Sc4SiAsS2 (P2/m, #10), neutral Si vacancy, 32-atom cell, μi = μi(pure element) by LDA (remark: doubtful: it includes the strain energy of another functional's geometry) -> formation energy 1.86 eV
ordered Sn0.5Ge0.5S0.5Se1.5 (P21/m, #11) by r2SCAN+D3(BJ)-ATM -> hole mass (harmonic mean over directions) 0.476 m_e
Ca4Sr8Ba, (100)-oriented film, approximately 7 Å thick, indexed in the unit cell of the ordered structure by r2SCAN -> work function 2.62 eV
(110)-oriented half-Heusler RhThSb surface, 7.0 Å slab by HSEsol -> electron affinity 3.33 eV
AuIn4Sb (R-3m) by PBEsol -> formation energy -0.08 eV/atom
CuCNS (P63mc), Nb substituting for Cu, 1 in 8 by r2SCAN -> substitution energy 2.46 eV
Hf3Co2Ni2Si5 (Pmm2), neutral H interstitial, 24-atom cell, from the pure elements by r2SCAN -> formation energy 0.19 eV
BaPt2Sb2 (C2/m), (110) surface, 9.5 Å film by LDA (remark: doubtful: it includes the strain energy of another functional's geometry) -> surface energy 0.94 J/m2
Al9PtMoW (P312, #149), neutral Al vacancy (site 3 of 4), 36-atom cell, μi = μi(pure element) by optPBE-vdW -> formation energy 1.49 eV
ZnAuNb4C2 (P-6m2, #187) by PBEsol -> density of states within about 0.4 eV of the Fermi level 0.477 states/eV per atom
ZrHf2Mg (P4mm, #99), Zn-on-Mg substitution, 1/9 substitution by HSE06 -> substitution energy -0.36 eV
Ni3PtY2Si4 (P-4m2, #115) by optB88-vdW -> density of states within about 0.4 eV of the Fermi level 0.471 states/eV per atom
ScSb3S6 (P21/m, #11), Cl-on-S substitution (site 4 of 6), 1/24 substitution by HSE06+D3(BJ) (remark: doubtful: it includes the strain energy of another functional's geometry) -> substitution energy 0.53 eV
NiMg11Sr (P-1, #2) by r2SCAN -> lattice constant a 5.688 Å, lattice constant b 7.755 Å, lattice constant c 7.762 Å
RaS2 (C2/c, #15) by B1WC -> theoretical widest gap near the Fermi level 2.878 eV, theoretical gap between filled and empty levels 2.878 eV
HfTiMoC2N (Imm2) by optB88-vdW -> theoretical band gap 0.00 eV
(110)-oriented Al3PdCo2 surface (P4/mmm, #123), 4.0 Å slab by HSE12s -> density of states within about 0.2 eV of the Fermi level 0.208 states/eV per atom, spin polarisation near the Fermi level 28.37 %, largest spin moment on one atom 1.904 μB
Ga2SiSe (I-42d, #122) by HISS -> theoretical smallest direct gap 2.158 eV, hole mass (harmonic mean over directions) 0.224 m_e
RhCoAs2S2 (P21, #4) by DSH -> theoretical band gap 1.80 eV
MoTiSr2O6 (P4/mmm, #123) by PBEsol+DMFT -> theoretical band gap 0.00 eV
CuMg4O5 (I4/mmm, #139), Au-on-Cu substitution, 1/5 substitution by r2SCAN+D3(BJ) (remark: doubtful: it includes the strain energy of another functional's geometry) -> substitution energy 3.10 eV
AlGa5InAs7 (Cm, #8), S-on-As substitution (site 7 of 7), 1/21 substitution by PET-OMat-S+D3(BJ) (machine-learned potential) -> substitution energy -0.41 eV
Sc7Te (Cmcm, #63), S-on-Te substitution, 1/4 substitution by SG4 -> density of states within about 0.4 eV of the Fermi level 1.353 states/eV per atom
Ag2HgSiS2Se2 (Fmm2), As substituting for S, 1 in 8 by HSE06 (remark: doubtful: it includes the strain energy of another functional's geometry) -> substitution energy 1.67 eV
(11-20)-oriented potassium chromite surface (P63/mmc, #194), 7.6 Å slab by PBEsol (remark: not the ground state) -> largest spin moment on one atom 2.534 μB
Zn2Cu2Ca (I4/mmm, #139), neutral Zn vacancy, 25-atom cell, μi = μi(pure element) by PBEsol -> formation energy 0.93 eV
ordered Cd0.2Hg0.8Se0.8Te0.2 (I-4m2, #119) by Stillinger-Weber (force field) -> shear modulus (Hill average) 19.13 GPa, Young's modulus (Hill average) 50.80 GPa, elastic constant C11 74.82 GPa, elastic constant C12 31.32 GPa, elastic constant C13 40.05 GPa, elastic constant C33 70.14 GPa
nickel aluminate (I41/amd, #141), C-on-Ni substitution, 1/4 substitution by HSE06 -> density of states within about 0.4 eV of the Fermi level 0.000 states/eV per atom, net spin moment of the cell 6 μB, largest spin moment on one atom 1.744 μB
Tl2ReCl6 (Fm-3m), (111) surface, 11.2 Å film by HISS (remark: not the ground state) -> electron affinity 3.92 eV
IrLi2Br6 (P-31m, #162) by MACE-MPA-0 (machine-learned potential) (remark: doubtful: it includes the strain energy of another functional's geometry) -> formation energy -0.96 eV/atom
NiTiSc (Pnma, #62), Zr-on-Sc substitution, 1/8 substitution by r2SCAN -> lattice constant a 6.275 Å, lattice constant b 4.330 Å, lattice constant c 7.390 Å, mean distance from the doped site to its nearest neighbour 2.527 Å, change in volume per atom 0.040 %
GaCu2Ni3 (Cmmm, #65) by HSE06 (remark: doubtful: it includes the strain energy of another functional's geometry) -> formation energy -0.12 eV/atom